DFT results

Task: estimate the r2SCAN+rVV10 result for polar orthorhombic (Pca21) HfO₂ with Ba on 6.25% of the cation sites and compensating vacancies on 3.12% of the O sites (Hf₃₀Ba₂O₆₂ SQS supercell, one configuration, matched to the polar phase's (111) plane at +2% biaxial strain, own lowest-energy orientation).
Answer: mean Bader charge of Ba 1.54 e, mean Bader charge of Hf 2.72 e and mean Bader charge of O -1.37 e